Calculated properties

According to r2SCAN, monoclinic Sc2Mn3Ir (No. 12) has a net magnetization of 0.39 μB per atom.